First-principles data

When v_La× in LaCu₂Ge₂ [I4/mmm] (cell size N_atoms = 25) is calculated with DFT-PBEsol, the mean outward NN displacement Δr around the defect is -0.009 Å and the largest displacement magnitude among host-lattice atoms is 0.030 Å.